DFT results

r2SCAN+rVV10 gives Ag12 In11 Ir1 Se36 Zn12 (space group P1) a shear modulus of 16 GPa and a Young's modulus of 44 GPa.